Relaxed structures from a DFT study of C on N's site next to a vacancy of Al in AlN (P63mc)

They can include metastable forms and reference structures, such as a clean host or a free molecule. Learned potentials proposed many of the starting structures, and made any amorphous part.

A periodic cell (Al79CN79, charge -1, net moment 1 μB), relaxed in HSE06:
159
Lattice="-12.4285 0 0 6.2142 -5.3817 9.9579 -1.5536 13.4542 0" pbc="T T T"
Al -9.327 1.804 0.015
Al -6.225 1.804 0.004
Al -10.9 4.46 0.025
Al -7.815 4.495 0.016
Al -4.672 4.493 0.009
Al -6.274 7.172 0.029
Al -3.099 7.172 0.012
Al -7.794 9.838 0.004
Al -10.863 9.857 0.022
Al -9.323 12.557 0.005
C -10.526 7.108 1.648
N -10.884 4.293 1.833
N -10.876 -0.889 1.899
N -7.754 -0.89 1.903
N -4.656 -0.913 1.897
N -1.551 -0.925 1.891
N -0.029 1.749 1.897
N -9.299 1.77 1.911
N -6.211 1.805 1.903
N -3.104 1.793 1.895
N -7.787 4.496 1.911
N -4.654 4.492 1.905
N -1.525 4.481 1.892
N -12.09 7.203 1.856
N -6.25 7.155 1.93
N -3.006 7.156 1.914
N -7.789 9.833 1.91
N -4.652 9.832 1.9
N -1.511 9.845 1.9
N -10.848 9.936 1.925
Al -10.88 0.913 2.481
Al -7.762 0.902 2.489
Al -4.659 0.897 2.472
Al -1.559 0.874 2.481
Al -9.367 3.601 2.482
Al -6.224 3.607 2.483
Al -3.088 3.599 2.475
Al 0.04 3.568 2.468
Al -4.629 6.285 2.487
Al -1.361 6.256 2.474
Al -6.222 8.953 2.501
Al -3.07 8.955 2.485
Al 0.076 8.985 2.497
Al -7.771 11.648 2.48
Al -4.652 11.636 2.474
Al -10.873 11.706 2.506
Al -1.54 11.652 2.486
Al -7.827 6.252 2.586
Al -9.352 9.028 2.615
N -9.544 7.133 2.68
N -9.331 -1.762 4.407
N -6.216 -1.787 4.373
N -3.09 -1.806 4.369
N 0.011 -1.8 4.393
N -7.778 0.909 4.386
N -4.66 0.899 4.374
N -1.554 0.89 4.383
N 1.545 0.911 4.394
N -9.332 3.621 4.405
N -6.212 3.602 4.378
N -3.096 3.599 4.377
N 0.005 3.59 4.393
N -4.629 6.294 4.385
N -1.477 6.286 4.371
N 0.041 8.948 4.401
N -6.207 8.975 4.398
N -3.081 8.967 4.385
N -7.729 6.269 4.461
N -9.319 9.07 4.497
Al -9.397 7.167 4.778
Al -4.652 -0.912 4.931
Al -6.224 1.807 4.944
Al -7.764 -0.883 4.98
Al -1.549 -0.9 4.977
Al 1.547 -0.875 4.992
Al -9.334 1.815 4.979
Al -3.102 1.8 4.952
Al -0.007 1.801 4.985
Al -7.768 4.485 5
Al -4.655 4.494 4.961
Al -1.534 4.488 4.966
Al 1.536 4.542 4.973
Al 0.088 7.136 5.015
Al -6.194 7.182 5
Al -3.06 7.172 4.962
Al -7.746 9.888 5.018
Al -4.643 9.859 4.973
Al -1.529 9.855 4.982
Al 1.551 9.908 5.028
N -4.661 -0.94 6.804
N -6.24 1.808 6.826
N -3.122 1.796 6.846
N -9.33 7.174 6.824
N -6.197 -3.589 6.9
N -3.095 -3.597 6.869
N 0.003 -3.581 6.884
N 3.092 -3.568 6.915
N -7.768 -0.891 6.878
N -1.56 -0.888 6.88
N 1.544 -0.885 6.895
N -0.026 1.788 6.898
N 3.094 1.792 6.887
N -7.769 4.477 6.894
N -4.661 4.491 6.858
N -1.554 4.488 6.869
N 1.545 4.471 6.895
N -6.198 7.18 6.894
N -3.092 7.171 6.87
N -0.007 7.184 6.915
Al -4.697 0.857 7.336
Al -3.114 3.59 7.442
Al -7.781 6.29 7.432
Al 1.568 6.28 7.442
Al 3.108 8.954 7.436
Al -6.211 -1.796 7.466
Al -3.115 -1.8 7.456
Al -0.011 -1.784 7.479
Al 3.104 -1.777 7.485
Al -7.769 0.904 7.463
Al -1.592 0.903 7.488
Al 1.537 0.908 7.488
Al -6.208 3.589 7.454
Al -0.009 3.585 7.476
Al 3.104 3.586 7.473
Al -4.652 6.277 7.47
Al -1.552 6.273 7.481
Al -6.203 8.972 7.481
Al -3.102 8.966 7.469
Al -0.004 8.977 7.49
N -4.77 0.785 9.155
N -6.242 -1.821 9.341
N -3.11 -1.805 9.338
N -3.122 3.579 9.336
N -4.657 -4.488 9.376
N -1.554 -4.487 9.368
N 1.544 -4.483 9.386
N 4.653 -4.5 9.352
N -0.021 -1.775 9.381
N 3.097 -1.782 9.381
N -1.659 0.926 9.422
N 1.526 0.913 9.397
N 4.661 0.904 9.375
N -6.197 3.583 9.353
N -0.016 3.579 9.38
N 3.11 3.583 9.377
N -7.765 6.272 9.354
N -4.655 6.272 9.371
N -1.561 6.261 9.382
N 1.553 6.266 9.362
Al 3.112 -3.589 9.949
Al -6.164 1.772 9.898
Al -3.354 1.761 9.85
Al 4.678 4.476 9.945
Al 0.001 7.165 9.95
Al 3.109 7.164 9.943
Al -6.222 -3.595 9.956
Al 4.674 -0.901 9.953
Al 1.549 4.472 9.952
Al -6.213 7.173 9.952

A periodic cell (Al79CN79, net moment 2 μB), relaxed in HSE06:
159
Lattice="-12.4285 0 0 6.2142 -5.3817 9.9579 -1.5536 13.4542 0" pbc="T T T"
Al -12.427 1.8 0.002
Al -9.322 1.801 0.005
Al -10.874 4.499 0.026
Al -7.767 4.484 0.003
Al -4.66 4.484 0
Al -1.553 4.484 0.002
Al -12.42 7.171 0.015
Al -9.329 7.171 0.014
Al -10.875 9.867 0.002
Al -12.429 12.561 0
N -10.876 -0.891 1.9
N -7.763 -0.898 1.897
N -4.655 -0.896 1.892
N -1.563 -0.897 1.891
N -9.308 1.78 1.902
N -6.208 1.788 1.898
N -3.11 1.79 1.895
N -0.013 1.779 1.9
N -10.873 4.317 1.887
N -7.753 4.474 1.904
N -4.659 4.479 1.902
N -1.566 4.475 1.903
N -6.199 7.177 1.895
N -3.119 7.177 1.896
N -9.158 7.266 1.878
N -0.159 7.265 1.879
N -10.875 9.882 1.903
N -7.759 9.883 1.895
N -4.661 9.867 1.894
N -1.564 9.888 1.896
Al -10.875 0.904 2.488
Al -7.758 0.891 2.491
Al -4.658 0.894 2.487
Al -1.564 0.89 2.488
Al -9.296 3.581 2.506
Al -6.206 3.578 2.493
Al -3.113 3.578 2.492
Al -0.023 3.58 2.504
Al -7.748 6.252 2.508
Al -4.659 6.267 2.494
Al -1.57 6.252 2.508
Al -9.327 9.002 2.504
Al -6.216 8.971 2.485
Al -3.105 8.972 2.486
Al 0.003 9.002 2.503
Al -10.875 11.673 2.489
Al -7.761 11.671 2.488
Al -4.662 11.658 2.486
Al -1.559 11.676 2.487
N -9.32 -1.787 4.39
N -6.203 -1.78 4.387
N -3.11 -1.794 4.387
N -0.009 -1.777 4.388
N -7.755 0.884 4.39
N -4.658 0.898 4.387
N -1.568 0.886 4.388
N 1.554 0.893 4.391
N -9.288 3.542 4.396
N -0.032 3.542 4.395
N -6.209 3.582 4.393
N -3.111 3.583 4.392
N -7.717 6.271 4.395
N -4.66 6.274 4.39
N -1.604 6.272 4.395
N -9.298 9.021 4.393
N -6.21 8.972 4.388
N -3.112 8.974 4.389
N -0.023 9.021 4.393
C 1.554 6.276 4.538
Al 1.554 4.364 4.947
Al -9.22 7.236 4.947
Al -0.1 7.236 4.946
Al -7.762 -0.902 4.98
Al -4.655 -0.889 4.982
Al -1.563 -0.897 4.981
Al 1.552 -0.898 4.979
Al -9.307 1.763 4.982
Al -6.209 1.79 4.982
Al -3.11 1.793 4.982
Al -0.014 1.763 4.981
Al -7.761 4.478 4.986
Al -4.66 4.481 4.982
Al -1.559 4.479 4.985
Al -6.191 7.181 4.985
Al -3.13 7.181 4.984
Al -7.747 9.893 4.982
Al -4.662 9.871 4.979
Al -1.573 9.894 4.981
Al 1.554 9.875 4.983
N -6.208 -3.583 6.881
N -3.107 -3.585 6.879
N -0.004 -3.584 6.88
N 3.108 -3.585 6.879
N -7.765 -0.9 6.879
N -4.658 -0.894 6.881
N -1.556 -0.899 6.88
N 1.553 -0.9 6.879
N -6.211 1.792 6.881
N -3.108 1.793 6.881
N -0.001 1.786 6.881
N 3.11 1.785 6.882
N -7.764 4.482 6.882
N -4.66 4.486 6.88
N -1.556 4.482 6.881
N 1.554 4.477 6.861
N -9.316 7.178 6.859
N -6.21 7.18 6.883
N -3.111 7.179 6.882
N -0.003 7.178 6.858
Al 1.554 6.277 7.448
Al -6.21 -1.789 7.475
Al -3.109 -1.791 7.474
Al -0.002 -1.791 7.472
Al 3.108 -1.791 7.47
Al -7.763 0.892 7.472
Al -4.659 0.897 7.477
Al -1.557 0.894 7.472
Al 1.554 0.893 7.47
Al -6.21 3.585 7.471
Al -3.11 3.585 7.471
Al -0.006 3.582 7.463
Al 3.114 3.582 7.463
Al -7.762 6.275 7.464
Al -4.66 6.278 7.475
Al -1.558 6.275 7.462
Al -6.211 8.974 7.474
Al -3.11 8.973 7.472
Al 0 8.977 7.461
Al 3.109 8.978 7.462
N 1.554 6.277 9.349
N -4.66 -4.48 9.372
N -1.554 -4.482 9.369
N 1.554 -4.487 9.36
N 4.662 -4.484 9.361
N -6.215 -1.789 9.37
N -3.105 -1.789 9.37
N 0.001 -1.794 9.37
N 3.107 -1.795 9.368
N -4.66 0.899 9.378
N -1.554 0.893 9.367
N 1.555 0.895 9.368
N 4.663 0.892 9.366
N -6.211 3.589 9.367
N -3.111 3.59 9.366
N 0 3.587 9.362
N 3.108 3.588 9.363
N -7.768 6.281 9.363
N -4.661 6.281 9.372
N -1.552 6.28 9.361
Al 0.002 7.174 9.949
Al 3.106 7.176 9.95
Al 0.001 -3.589 9.955
Al 3.108 -3.589 9.952
Al -0.002 1.792 9.953
Al 3.112 1.792 9.953
Al -1.556 4.483 9.954
Al 1.554 4.484 9.952
Al 4.663 4.484 9.956
Al -3.106 7.178 9.955

A periodic cell (Al79CN79, charge -2), relaxed in HSE06:
159
Lattice="-12.4285 0 0 6.2142 -5.3817 9.9579 -1.5536 13.4542 0" pbc="T T T"
Al -12.429 1.806 0.011
Al -9.322 1.806 0.017
Al -7.774 4.489 0.013
Al -4.66 4.487 0.004
Al -1.547 4.489 0.011
Al -6.223 7.169 0.012
Al -3.097 7.17 0.012
Al -10.874 9.86 0.011
Al -7.774 9.859 0.006
Al -1.545 9.861 0.007
Al -12.43 12.561 0.001
Al -10.875 4.5 0.101
Al -12.414 7.169 0.099
Al -9.336 7.169 0.1
N -10.876 -0.889 1.9
N -7.756 -0.9 1.897
N -4.652 -0.887 1.886
N -1.57 -0.897 1.887
N -9.291 1.756 1.906
N -6.206 1.788 1.896
N -3.113 1.793 1.891
N -0.03 1.755 1.903
N -10.874 4.285 1.905
N -7.753 4.473 1.907
N -4.66 4.474 1.902
N -1.567 4.475 1.905
N -6.182 7.167 1.902
N -3.139 7.169 1.903
N -9.16 7.273 1.907
N -0.161 7.275 1.906
N -10.874 9.888 1.905
N -7.745 9.907 1.898
N -4.662 9.866 1.892
N -1.573 9.912 1.9
Al -10.875 0.913 2.481
Al -7.755 0.886 2.49
Al -4.656 0.899 2.484
Al -1.569 0.888 2.486
Al -9.33 3.584 2.486
Al -6.215 3.585 2.491
Al -3.105 3.587 2.489
Al 0.009 3.584 2.484
Al -7.777 6.287 2.483
Al -4.66 6.272 2.491
Al -1.543 6.289 2.482
Al -9.313 8.964 2.48
Al -6.222 8.959 2.476
Al -3.098 8.963 2.475
Al -0.006 8.966 2.48
Al -10.873 11.665 2.486
Al -7.755 11.67 2.485
Al -4.664 11.654 2.48
Al -1.562 11.679 2.483
N -9.318 -1.781 4.39
N -6.198 -1.774 4.388
N -3.112 -1.793 4.384
N -0.013 -1.77 4.389
N -7.749 0.881 4.392
N -4.657 0.899 4.383
N -1.574 0.884 4.389
N 1.553 0.893 4.391
N -9.283 3.534 4.396
N -0.038 3.534 4.394
N -6.206 3.578 4.393
N -3.114 3.58 4.391
N -7.709 6.27 4.395
N -4.661 6.271 4.396
N -1.611 6.271 4.395
N -9.293 9.032 4.393
N -6.208 8.973 4.387
N -3.114 8.976 4.387
N -0.026 9.032 4.393
C 1.554 6.277 4.551
Al 1.554 4.378 4.911
Al -9.232 7.229 4.907
Al -0.087 7.229 4.907
Al -7.759 -0.902 4.982
Al -4.655 -0.885 4.986
Al -1.566 -0.895 4.984
Al 1.553 -0.896 4.975
Al -9.305 1.766 4.978
Al -6.208 1.79 4.986
Al -3.112 1.795 4.986
Al -0.016 1.767 4.977
Al -7.765 4.481 4.973
Al -4.66 4.48 4.982
Al -1.555 4.482 4.972
Al -6.195 7.177 4.978
Al -3.127 7.178 4.976
Al -7.748 9.892 4.976
Al -4.663 9.87 4.975
Al -1.57 9.894 4.972
Al 1.555 9.871 4.967
N -6.204 -3.578 6.878
N -3.108 -3.581 6.877
N -0.008 -3.579 6.877
N 3.108 -3.582 6.874
N -7.763 -0.899 6.878
N -4.657 -0.889 6.88
N -1.558 -0.897 6.879
N 1.553 -0.9 6.877
N -6.208 1.79 6.88
N -3.111 1.791 6.88
N -0.004 1.781 6.88
N 3.112 1.781 6.881
N -7.762 4.48 6.878
N -4.66 4.484 6.88
N -1.558 4.48 6.877
N 1.554 4.471 6.855
N -9.312 7.181 6.852
N -6.207 7.182 6.883
N -3.113 7.181 6.881
N -0.007 7.181 6.851
Al 1.554 6.276 7.427
Al 0 8.973 7.448
Al -6.206 -1.785 7.486
Al -3.112 -1.787 7.486
Al -0.005 -1.788 7.473
Al 3.111 -1.791 7.468
Al -7.757 0.895 7.485
Al -4.659 0.899 7.513
Al -1.564 0.897 7.487
Al 1.554 0.895 7.473
Al -6.21 3.58 7.482
Al -3.11 3.581 7.483
Al -0.004 3.581 7.458
Al 3.113 3.581 7.458
Al -7.765 6.276 7.455
Al -4.661 6.276 7.474
Al -1.555 6.275 7.452
Al -6.212 8.976 7.475
Al -3.111 8.975 7.47
Al 3.111 8.975 7.451
N 1.553 6.276 9.34
N -4.66 -4.479 9.372
N -1.553 -4.483 9.366
N 1.554 -4.485 9.353
N 4.661 -4.484 9.353
N -6.218 -1.79 9.368
N -3.103 -1.791 9.369
N 0.002 -1.794 9.369
N 3.106 -1.793 9.366
N -4.66 0.897 9.394
N -1.556 0.892 9.369
N 1.554 0.895 9.366
N 4.664 0.892 9.368
N -6.209 3.591 9.367
N -3.112 3.591 9.367
N -0.001 3.585 9.361
N 3.109 3.586 9.362
N -7.768 6.282 9.357
N -4.661 6.283 9.371
N -1.552 6.28 9.354
Al 3.109 -3.587 9.948
Al 1.554 4.48 9.949
Al 0.002 7.173 9.941
Al 3.105 7.175 9.943
Al 0 -3.587 9.954
Al -3.104 7.175 9.955

A periodic cell (Al79CN79, charge -2), relaxed in HSE06:
159
Lattice="-12.4285 0 0 6.2142 -5.3817 9.9579 -1.5536 13.4542 0" pbc="T T T"
Al -6.219 1.799 0.011
Al -3.105 1.805 0.007
Al -4.665 4.49 0.008
Al -6.219 7.17 0.007
Al -3.105 7.17 0.01
Al -7.771 9.862 0.008
Al -4.671 9.853 0.012
Al -1.542 9.863 0.004
Al -9.328 12.552 0.01
Al -6.228 12.553 0.014
N -10.868 -0.894 1.9
N -7.769 -0.904 1.908
N -4.671 -0.893 1.913
N -1.556 -0.894 1.852
N -9.316 1.789 1.898
N -6.217 1.796 1.907
N -3.111 1.807 1.91
N 0.011 1.803 1.901
N -10.86 4.475 1.858
N -7.771 4.473 1.877
N -4.661 4.488 1.908
N -1.541 4.491 1.903
N -9.287 7.192 1.855
N -6.206 7.176 1.885
N -3.1 7.168 1.907
N 0.001 7.185 1.86
N -10.885 9.865 1.876
N -7.759 9.865 1.887
N -4.661 9.854 1.911
N -1.553 9.859 1.905
Al -10.829 6.302 2.391
Al -10.869 0.896 2.486
Al -7.766 0.889 2.495
Al -4.662 0.899 2.492
Al -1.55 0.891 2.454
Al -9.313 3.59 2.492
Al -6.223 3.596 2.506
Al -3.101 3.599 2.495
Al 0.024 3.6 2.484
Al -7.769 6.277 2.542
Al -4.67 6.285 2.507
Al -1.531 6.291 2.489
Al -9.324 8.966 2.544
Al -6.224 8.96 2.497
Al -3.105 8.967 2.492
Al 0.008 8.971 2.495
Al -10.876 11.645 2.503
Al -7.77 11.642 2.508
Al -4.654 11.662 2.46
Al -1.563 11.667 2.457
N -7.627 6.165 4.337
C 1.41 6.196 4.34
N -9.352 9.141 4.339
N -9.349 -1.759 4.397
N -6.193 -1.783 4.402
N -3.1 -1.795 4.375
N -0.013 -1.772 4.372
N -7.754 0.876 4.393
N -4.643 0.894 4.391
N -1.549 0.905 4.37
N 1.554 0.905 4.389
N -9.287 3.535 4.391
N -6.186 3.545 4.398
N -3.084 3.604 4.393
N 0.024 3.598 4.389
N -4.628 6.287 4.398
N -1.525 6.3 4.392
N -6.216 8.965 4.391
N -3.107 8.978 4.394
N -0.028 9.024 4.396
Al -7.765 -0.924 4.973
Al -4.652 -0.903 4.97
Al -1.56 -0.889 4.96
Al 1.541 -0.888 4.974
Al -9.302 1.767 4.983
Al -6.202 1.775 4.98
Al -3.098 1.805 4.963
Al 0.003 1.796 4.966
Al -7.75 4.495 4.975
Al -4.662 4.493 4.97
Al -1.525 4.506 4.981
Al -6.26 7.154 4.972
Al -3.102 7.186 4.983
Al -7.81 9.828 4.97
Al -4.676 9.86 4.968
Al -1.568 9.899 4.977
Al 1.571 9.871 4.979
Al 1.626 4.407 5.052
Al -0.026 7.279 5.058
N -6.215 -3.59 6.883
N -3.11 -3.593 6.874
N -0.01 -3.576 6.885
N 3.088 -3.573 6.894
N -7.769 -0.903 6.879
N -4.654 -0.899 6.875
N -1.556 -0.896 6.864
N 1.544 -0.891 6.88
N -6.208 1.781 6.881
N -3.1 1.797 6.865
N -0.001 1.791 6.867
N 3.112 1.781 6.885
N 1.561 4.445 6.93
N -7.764 4.461 6.886
N -4.656 4.485 6.871
N -1.543 4.492 6.879
N -6.213 7.171 6.883
N -3.107 7.178 6.883
N -0.029 7.201 6.935
N 3.079 7.159 7.173
Al -7.798 6.281 7.442
Al 3.094 8.941 7.443
Al -6.215 -1.808 7.453
Al -3.106 -1.802 7.453
Al -0.004 -1.787 7.468
Al 3.103 -1.794 7.468
Al -7.763 0.886 7.465
Al -4.651 0.894 7.457
Al -1.551 0.895 7.454
Al 1.553 0.898 7.469
Al -6.213 3.587 7.456
Al -3.103 3.595 7.453
Al -0.001 3.579 7.482
Al 3.125 3.579 7.494
Al -4.671 6.282 7.46
Al -1.562 6.284 7.489
Al 1.551 6.276 7.48
Al -6.229 8.958 7.458
Al -3.112 8.97 7.468
Al -0.001 8.989 7.496
N -3.1 -1.802 9.348
N -1.547 0.89 9.344
N -3.104 3.593 9.344
N -4.66 -4.485 9.368
N -1.553 -4.486 9.372
N 1.548 -4.475 9.394
N 4.656 -4.438 9.391
N -6.211 -1.787 9.357
N 0 -1.791 9.367
N 3.102 -1.778 9.375
N -4.649 0.897 9.356
N 1.554 0.898 9.367
N 4.661 0.894 9.363
N -6.207 3.582 9.352
N -0.011 3.574 9.371
N 3.112 3.578 9.39
N 1.5 6.247 9.409
N -7.732 6.252 9.387
N -4.654 6.279 9.362
N -1.568 6.277 9.381
Al 3.101 7.172 9.829
Al -4.652 -0.904 9.93
Al -6.211 1.797 9.933
Al -3.088 1.804 9.939
Al -6.215 -3.583 9.952
Al -3.109 -3.591 9.955
Al -1.557 -0.897 9.956
Al 4.667 -0.897 9.956
Al -4.659 4.482 9.951
Al -6.212 7.168 9.955
